With r2SCAN, we obtain for CaCu7O12 [Im-3] a states at the Fermi level per eV per atom of its element (Ca 3d) of 0.016, a states at the Fermi level per eV per atom of its element (Cu 3d) of 0.34 and a states at the Fermi level per eV per atom of its element (O 2p) of 0.46. Calculations on lithium silver technetium fluoride (Li2AgTcF8) [Cmmm] with r2SCAN yield an electron density of states mass of 6.9 m_e, an effective density of conduction states at 300 K of 4.5e+20 per cm³, a distance to the next conduction band of its spin of 1.71 eV, a hole mass of 29 m_e, a hole density of states mass of 22 m_e and an effective density of valence states at 300 K of 2.6e+21 per cm³. With r2SCAN, we obtain for Bi2BrO4Pr [P4/mmm] a hole mass (in the ab plane) of 1.1 m_e and a hole mass (along c) of 1.3 m_e. With r2SCAN, we obtain for intermetallic Hf2TiAl [P4/mmm] a reflectance (450 nm) of 57 %, a reflectance (550 nm) of 59 %, a reflectance (633 nm) of 62 % and a reflectance (650 nm) of 62 %. Calculations on intermetallic Sr3Ag4In4 [Immm] with r2SCAN yield a volume of 27 Å³/atom. With r2SCAN, we obtain for lithium barium niobium oxide (LiBa3NbO6) [R-3c] an electrons per atom (filled shells, Ba 5p) of 5.9, a band centre from the valence band top (filled shells, Ba 5p) of -10.52 eV, an electrons per atom (filled shells, Nb 4d) of 2.6, a band centre from the valence band top (filled shells, Nb 4d) of -2.90 eV, an electrons per atom (filled shells, O 2p) of 5.2 and a band centre from the valence band top (filled shells, O 2p) of -1.38 eV. Calculations on intermetallic Ca2Pt4InGa3 [P-4m2] with r2SCAN yield an absorption of a small sphere in water (400 to 700 nm) of 26 μm²/μm³ and an absorption of a small sphere in water (700 to 1350 nm) of 4.7 μm²/μm³. Calculations on C10H7FN2O2 [P2_1] with r2SCAN+rVV10 yield a formation energy of -0.3 eV/atom.